BaCoGa3 [Pm-3m] | DFT-r2SCAN | Ba 5p orbital occupancy per atom: 5.9 | centroid of the occupied Ba 5p PDOS (E_F = 0): -13.82 eV | Co 3d orbital occupancy per atom: 8.0 | centroid of the occupied Co 3d PDOS (E_F = 0): -2.48 eV | Ga 4s orbital occupancy per atom: 1.4 | centroid of the occupied Ga 4s PDOS (E_F = 0): -6.44 eV